DFT results

Compound  Space group  System  Functional  Remark  Closest I-Ni contact [Å]  Closest I-Al contact [Å]  Distance from I to the nearest ideal Al lattice site (vacant) [Å]
trinickel aluminide (Ni3Al)  Pm-3m  I at a vacancy trap on the Ni sublattice, I coordination: 11 Ni + 1 Al, one Al atom shifted from Al site to Ni site  r²SCAN  run without spin, though r2SCAN would give the crystal moments  2.44  2.77  0.18